{"formula": "ordered Zn0.6Cd0.2Hg0.2Se0.2Te0.8", "sg": "No. 6", "xc": "DFT (PBEsol)", "Cd4HgSeTe4–Zn4HgSeTe4 mixing energy (R3m endmembers as reference) [meV/atom]": 11.82}